Simulation summary

| Crystal | Space group | Case | measured | Theory | Remark | Result |
|---|---|---|---|---|---|---|
| MgScTiS4 (magnesium scandium titanium sulfide) | Imma, #74 | Co_Ti, substitution level 1/4 | - | DFT (PBEsol) | - | substitution energy 3.04 eV |
| CoTeI | Pmmn | sheet, 1 layer | - | rVV10 | - | density of states within about 0.2 eV of the Fermi level 0.479 states/eV per atom |
| Ta8Nb3 | C2/m | - | - | DFT (r2SCAN) | - | shortest distance between two atoms 2.823 Å |
| potassium azide(10-10) slab | R-3m, #166 | film thickness 10.7 Å | - | PBEsol+D3(BJ) | - | ionization potential 3.88 eV |
| Mg4IrPtAl2 | P-6m2 | Zn substituting for Pt, 1 in 4 | - | DFT (LDA) | doubtful: it includes the strain energy of another functional's geometry | substitution energy 2.28 eV |
| PdNiGe (palladium nickel germanide) | P4/nmm, #129 | Au_Pd, 12.5% Au-doped | - | DFT (r2SCAN) | - | density of states within about 0.4 eV of the Fermi level 0.294 states/eV per atom |
| AgGe2P3 | Cc, #9 | - | - | DFT (r2SCAN) | - | lattice constant a 6.712 Å; lattice constant b 11.74 Å; lattice constant c 6.683 Å; density 4.596 g/cm³; mean distance to the nearest neighbour 2.334 Å; β of the conventional cell 108.2 ° |
| intermetallic YScCu2Ga2 | P-3m1, #164 | Ti_Sc, substitution level 1/6 | - | PET-OMat-S (machine-learned potential) | - | substitution energy 0.52 eV |
| zinc diphosphide | Pna2_1, #33 | - | ZnP2 (tetragonal, P41212): formation enthalpy = -101.7 kJ/mol (298 K) | PET-OMat-S+D3(BJ) (machine-learned potential) | - | energy of formation -0.20 eV per atom |
| SnGe10Si | P3m1 | - | - | DFT (r2SCAN) | - | lattice constant a 4.052 Å; lattice constant c 19.88 Å |
| intermetallic Hf2TiNi2(001) slab | Immm, #71 | film thickness 8.4 Å | - | hybrid DFT (HSE06) | doubtful: it includes the strain energy of another functional's geometry | surface energy 2.22 J/m² |
| Cu4Si2Se5S | Cm, #8 | - | - | hybrid DFT (HSE06) | - | volume 20.4 Å³ per atom |